[LAK] IrCo2RuSi8 (space group No. 65) (remark: doubtful: it includes the strain energy of another functional's geometry): ΔH_mix relative to RuCo3Si8 (Cmmm) and RuIr3Si8 (Cmmm) = -12.01 meV/atom